Task: estimate the PET-OMat-S (machine-learned potential) result for ZrCuGe in No. 139.
Answer: bulk modulus 126 GPa

Q: What does DFT (LDA) give for CaSrBaF6 in No. 44?
A: The average volume per atom is 15.4 Å^3/atom.

Q: What does DFT (r2SCAN) give for IrNb3 in No. 223 (-0.5% equibiaxial strain in (001))?
A: The density is 11.53 g cm⁻³, the average distance from each atom to its closest neighbor is 2.642 Å, the smallest first-neighbour distance of niobium is 2.562 Å, the longest Nb–X distance (X = first-shell neighbor) is 3.154 Å and the lattice strain perpendicular to the (001) planes is 0.277 %.
In experiments on unstrained IrNb3 (Pm-3n), the density is 11.52 g/cm³.

Task: estimate the HSE06+D3 result for SbSI in No. 156.
Answer: calculated minimum direct band gap 2.139 eV
Measurements on SbSI (phase not stated) find a smallest direct gap of 2.03 eV (thermoabsorption).

Q: What does DFT (r2SCAN) give for HfCuSn in F-43m (on the lattice of HfIrSn)?
A: The average distance from each atom to its closest neighbor is 2.742 Å and the mean bond length between the Cu site and its 8 nearest neighbours is 2.742 Å.

Q: What does hybrid DFT (HSE06) give for CoGeSTe in Cm?
A: The calculated band gap is 0.00 eV.

Q: What does DFT (r2SCAN) give for Hf2VSi2Ge in Cmmm (remark: without LO-TO splitting)?
A: The ω_max(Γ) is 356 cm^-1.

Q: What does DFT (r2SCAN) give for Pd6TaMg in No. 123?
A: The formation energy from the elements is -0.56 eV per atom.

Q: What does DFT (r2SCAN) give for ZrBaSe2 in No. 194?
A: The N(E) within ~0.2 eV of EF is 0.662 states/eV per atom.

Q: What does PET-OMat-S (machine-learned potential) give for InCuPt2 in No. 47?
A: The Voigt–Reuss–Hill shear modulus is 54.33 GPa, the Hill Young's modulus EH is 147.1 GPa, the E − E(I4/mmm) is 45.18 meV per atom, the VRH Poisson's ratio is 0.354, the longitudinal wave velocity of the polycrystalline aggregate is 4.014 km s⁻¹ and the polycrystalline shear wave velocity is 1.910 km s⁻¹.

Task: estimate the DFT (r2SCAN) result for AuNb7 in No. 123.
Answer: N(E) within ~0.2 eV of EF 0.846 states/eV per atom

Q: What does DFT-PBEsol give for ordered In0.5Al0.5N in No. 156 (pressurized to 4 GPa) (remark: without LO-TO splitting)?
A: The ω_max(Γ) is 731 cm^-1.

Q: What does DFT (r2SCAN) give for AgRh2Ti3 in No. 123?
A: The net magnetization is 0.34 μB/atom.

Task: estimate the vdW-DF-cx result for Zn4Sc3Si2 in No. 189.
Answer: N(E) within ~0.2 eV of EF 0.361 states/eV per atom

Task: estimate the HSE06+BSE result for TiGeO4 in No. 88.
Answer: Eb^exc of the direct-exciton ground state 0.429 eV, lowest bright exciton energy 3.891 eV and refractive index at 589 nm including excitonic effects 2.497

Task: estimate the vdW-DF-cx result for Mo8W in No. 139 (+1.2% equibiaxial strain in (100)).
Answer: N(E) within ~0.2 eV of EF 0.623 states/eV per atom

Q: What does SG4 give for Au3Na2KSbAs in No. 160?
A: The formation energy from the elements is -0.34 eV per atom.

Q: What does DSH give for Ga2InP3 in No. 36 (+1.2% equibiaxial strain in (100))?
A: The calculated band gap is 2.10 eV.

Q: What does DFT-PBEsol give for AlAg5F8 in No. 12?
A: The average volume per atom is 14.7 Å^3/atom.

Task: estimate the PET-MAD-S 1.6 (machine-learned potential) result for M-type TaLuO4 (uniaxial strain ε = -1.5% along [001]).
Answer: energy relative to the unstrained structure 2.416 meV per atom and stress along the uniaxial loading direction (positive for tension) -4.310 GPa

Q: What does DFT (r2SCAN) give for Rb2HfIBr5 in I4mm?
A: The a-axis lattice constant is 7.674 Å, the unit-cell edge length c is 11.11 Å, the density is 4.447 g cm⁻³, the average distance from each atom to its closest neighbor is 2.911 Å, the smallest first-neighbour distance of iodine is 2.872 Å and the longest I–X distance (X = first-shell neighbor) is 2.872 Å.

Q: What does rev-vdW-DF2 give for InGaAlBAs4 in I-4 (on the lattice of InGaAlBP4)?
A: The calculated minimum direct band gap is 0.988 eV.

Task: estimate the DFT (r2SCAN) result for ordered K0.5Na1.5O in No. 115.
Answer: average volume per atom 15.9 Å^3/atom

Q: What does r2SCAN-L give for GaIr2Sr2Ge in No. 99?
A: The N(E) within ~0.2 eV of EF is 0.520 states/eV per atom.